We ran harmonic transition-state theory on optB88-vdW//rev-vdW-DF2 on decomposition of W(CH3)6* to W(CH3)5* + CH3* on t-WSi2(112) with Si termination and a precoverage of 14.5 Si/nm² (surface cell area 1.24 nm²) (remark: the same calculation in rev-vdW-DF2 missed its lab check on clean surfaces' barriers; an adsorbed state may be short-lived; the search may have missed a lower arrangement of the layer; may be too fast, as any rise to the separated fragments isn't counted) and found that its decadic logarithm of the forward rate coefficient in s⁻¹ at 200 °C is 6.4, its decadic logarithm of the forward rate coefficient in s⁻¹ at 300 °C is 7.7 and its decadic logarithm of the forward rate coefficient in s⁻¹ at 400 °C is 8.7.
We ran r²SCAN on r²SCAN+rVV10 geometries on the 2H polytype of MoS2 (P63/mmc) with zirconium replacing 12.5% of the molybdenum (2.3×10²¹ dopant atoms per cm³) (layered bulk, neutral dopants in a periodic supercell, undoped r2SCAN+rVV10 lattice parameters, without SOC) (remark: not checked against measurements) and found that its Fermi level depth below the valence band maximum (undoped host, rigid-band approximation, same hole concentration) is 0.880 eV and its DOS at the Fermi level in the rigid-band approximation (undoped host, same hole density) is 1.8e+22 per eV per cm³.